Computed values

gas-phase reaction SiHCl3 → SiHCl2 + Cl by a collision-limit estimate on CCSD(T)//PBE0-D3(BJ) with Lindemann falloff (remark: not checked against measurements) => upper-limit log10 k (k in s⁻¹) at 300 °C with 100 Pa of N2 as bath gas -25.6
loss of one H atom from adsorbed CH3CCH2 to the surface, forming CH2CCH2* and H*, on Si-terminated WSi2(112) in the tetragonal phase by rev-vdW-DF2 (remark: this method missed its lab check) => barrier height from the adsorbed reactant to the transition state 1.14 eV
α-cristobalite SiO2(101) slab with single (Q3) silanols at a coverage of 4.9 nm⁻², surface O atom (bonded to Si, and to Hf of the adsorbate; 0.3 Å below the adsorbate-free surface's top heavy atom) beside the adsorbed product of the step O-HfCl3* + N2H4 → O-HfCl2(NHNH2)* + HCl (earlier: HfCl4 binds at O-H and loses Cl as HCl), surface coverage 0.61 nm⁻² by r2SCAN on r2SCAN+rVV10 geometries (remark: the product may have lower forms) => O Bader charge (ground state) -1.45 e, Bader charge of O with the core hole (hole charge included) -0.83 e
elementary step *SiH2Cl2 → *SiHCl2 + *H on Si-terminated C54-TiSi2(111) in the presence of 3.7 preadsorbed N(CH3)2 per nm², periodic surface cell of 1.36 square nanometres by rev-vdW-DF2 (remark: not checked against measurements; an adsorbed state may be short-lived; it may split as it lands; the layer rearranges into a higher form than its reference, and a lower one may exist) => reaction energy with each species adsorbed separately -0.47 eV
gaseous MoMeCl, name: chloro(methyl)molybdenum by ωB97M-V//ωB97X-D3(BJ) (remark: not checked against measurements) => vertical ionization energy 8.10 eV, AIE 7.97 eV, vertical electron affinity 0.86 eV, EA_ad 1.48 eV, negative-ion vertical detachment energy 2.28 eV
Ga1 In1 O4 Zn1 (P2/m), v(Zn)-Sn(Ga) complex, row-ordered Ga/Zn, charge state -1 by r²SCAN (remark: such values missed their lab check, which had only other elements) => initial-state Zn 2p core-level binding energy shift relative to the pristine crystal for an atom 4.3 Å from the defect center -0.49 eV, initial-state Ga 2p core-level binding energy shift relative to the pristine crystal for an atom 4.3 Å from the defect center -0.54 eV
gaseous [AlCl2(OEt)]2 by PBE0-D3(BJ) => interatomic distance between the central aluminum atom and the chlorine atom of the ligand 2.095 angstrom, interatomic distance between the central aluminum atom and the oxygen atom of the ligand 1.816 angstrom, IAO atomic charge at the Al centre 1.13 e, net atomic charge of the central aluminum atom by Bader partitioning 2.48 e, spacing between the two central atoms 2.740 angstrom
ruthenium film strained to the in-plane lattice constant of fcc Co(100) by PBEsol (remark: the same calculation in r2SCAN+rVV10 missed its lab check on wetting) => ΔE per atom for adding monolayer 1 from unstrained bulk metal (< 0 for wetting) 0.49 eV, ΔE per atom for adding monolayer 2 from unstrained bulk metal 0.65 eV, ΔE per atom for adding monolayer 3 from unstrained bulk metal 0.50 eV, excess surface energy of the monolayer-covered substrate over the bare substrate, bulk-metal reference 1.29 J m⁻², first-layer binding energy per atom with respect to isolated gas-phase atoms (positive if bound) 7.28 eV, energy per film atom to move the first monolayer from on top of the substrate to just below its top layer 0.19 eV
Fe single atom on freestanding graphene with a V6 hole (one C6 ring removed) edged by 6 substitutional O atoms, at its adsorption site by r2SCAN+rVV10 => net atomic charge of Fe from Bader analysis 1.17 e, μ_Fe (Hirshfeld) 3.51 μB, total magnetization 4 μB, shortest Fe–O distance d_min 1.83 angstrom, shortest Fe–C distance d_min 1.98 angstrom
Si, Ca(Si) center by r2SCAN with HSE06 band edges (remark: a charge may not be stable) => transition level ε(−/2−) measured from the VBM 1.05 eV, transition level ε(−/2−) measured down from the CBM 0.09 eV
homogeneous gas reaction in which In(CH3)3 and SiCl4 swap ligands to yield In(CH3)2Cl and SiCl3CH3 by ωB97X-D3(BJ) => entropy of activation at 298 K and 1 bar (singlet pathway, from separated reactants) -189.8 J/(mol K), ZPVE term in the enthalpy barrier for the singlet channel with respect to infinitely separated reactants 7.6 kJ mol⁻¹
noncrystalline HfO2 having OH at an areal density of 6.7 per nm², plus the surface species produced by Ru(dmbd)(CO)3 → Ru(dmbd)(CO)2* + CO, reaction Ru(dmbd)(CO)2* + H2 → Ru(dmbd)(CO)2(H2) (which leaves the surface), 1.19 nm² periodic slab model by HSE06-D3(BJ)//r2SCAN+rVV10 (remark: not checked against measurements; a lower path may exist; one patch of a glass that a learned potential made; the precursor's own reaction is doubtful; the reference surface relaxed to a lower form; the saddle may be that of another motion) => transition-state energy relative to the separated reactants 0.49 eV
substitutional nitrogen impurity (N_O) in amorphous In-Ga-Zn-O of composition In:Ga:Zn = 5:1:6, fourfold oxygen site, Zn–O bonds of 1.91, 1.93, 1.94 and 1.98 Å before substitution, εF at the CBM, ½N2 and ½O2 as references by r²SCAN (remark: a learned potential made the glass; not checked against measurements, and a related check on crystals missed; one site in one model) => defect formation energy, q = -1 4.41 eV
amorphous ternary Ga-Zn-O oxide, Ga:Zn = 1:5 by atom count by r²SCAN (remark: a learned potential made the glass) => fraction of 3-fold coordinated O atoms 27 %, fraction of 4-fold coordinated O atoms 71 %, fraction of 5-fold coordinated O atoms 2 %
bixbyite In2O3, H(i)-Si(In) complex, charge +2, C1 symmetry, local vibrational mode: the 6th highest of 7 by r²SCAN (remark: its lab check passed, but had no case like this) => ²⁸Si→³⁰Si isotope shift of the harmonic frequency for the defect's Si atom -8.6 cm⁻¹
gas-phase dissociation nBuSH⁺ → nBu⁺ (rearranged) + SH, parent molecule: 1-butanethiol by ωB97M-V//ωB97X-D3(BJ) (remark: not checked against measurements) => fragmentation energy at 0 K 1.15 eV
α-AlF3(01-12) carrying one AlF3 adspecies, ligand transfer F* + SiCl(CH3)3 → Cl* + SiF(CH3)3, which hands Cl to the added Al atom (originally bonded to 5 F), in-plane supercell area: 1.92 nm2 by transition-state theory on RPBE//r2SCAN+rVV10 (remark: r2SCAN+rVV10 missed its lab check on barriers; the barrier may be largely the molecule's release from another site) => log10(rate/s⁻¹) per free site, from the gas at 1 Torr and 150 °C -15.2, log10(rate/s⁻¹) per free site, from the gas at 1 Torr and 250 °C -12.1, log10(rate/s⁻¹) per free site, from the gas at 1 Torr and 350 °C -10.0
grain boundary diffusion of C along the Σ7 (321)[-111] symmetric tilt boundary in fcc Rh by RPBE (remark: the same calculation in r2SCAN missed its lab check) => interstitial C migration energy along [-111] 0.58 eV, interstitial C migration energy along [1-45] 0.80 eV
SiI4 in the solid state, molecular crystal, space group Pa-3, 8 formula units per primitive cell by PBE0-D4//rev-vdW-DF2 (remark: the same calculation in rev-vdW-DF2 missed its lab check on differences between like compounds; melting and decomposition are ignored) => common logarithm of the equilibrium vapor pressure in Pa at 25 °C -2.6, common logarithm of the equilibrium vapor pressure in Pa at 50 °C -1.4, common logarithm of the equilibrium vapor pressure in Pa at 100 °C 0.6, common logarithm of the equilibrium vapor pressure in Pa at 150 °C 2.1, T_subl at p_sat = 1 Torr 424 K
wurtzite AlN co-doped with In (16.7% of cation sites) and Gd (16.7% of cation sites), cell and ions relaxed to zero stress, one Al32In8Gd8N48 SQS cell, single ferroelectric domain by HSE06 (remark: not checked against measurements) => elastic stiffness constant C11 283 GPa, elastic stiffness constant C12 128 GPa, elastic stiffness constant C13 111 GPa, elastic stiffness constant C33 280 GPa, elastic stiffness constant C44 81 GPa
As DB (backed by 2 Ga) near the Al2O3/GaAs(001) interface (As-terminated GaAs), 0.7 Å into the GaAs from interface 1, the upper As-terminated (001) face of GaAs against Al2O3, total charge 0, reaction: among the atoms of As• + H2O, a step that breaks O-H and forms As-H and Al-O by LC-ωPBE (remark: one path at one site in one model; a more direct path may be much lower; the reactants have a lower arrangement; not checked against measurements) => Ea (forward) 0.35 eV
gas-phase reaction CH2CHCHO → CH2CH + HCO by r2SCAN+rVV10//PBE0-D3(BJ) (remark: not checked against measurements) => ΔH_rxn at 298 K 384.2 kJ mol⁻¹
rock salt GaN with Yb on 4.17% of the cation sites, stress-free, one quasi-random Ga46Yb2N48 cell by r2SCAN+rVV10 => mean Bader charge on Ga atoms 1.75 e, mean Bader charge on Yb atoms 1.99 e, mean Bader charge on N atoms -1.76 e
clean α-Al2O3(0001), Cl atom (bonded to Mo; one of 2 alike) of intact adsorbed MoOCl4, surface coverage 0.73 nm⁻² by r2SCAN on r2SCAN+rVV10 geometries (remark: partly dissociated, with a bond stretched by over 18%; a bond of the surface opens) => Cl Bader charge (ground state) -0.42 e, spread of initial-state Cl 2p3/2 binding-energy shifts over like sites (maximum minus minimum) 0.32 eV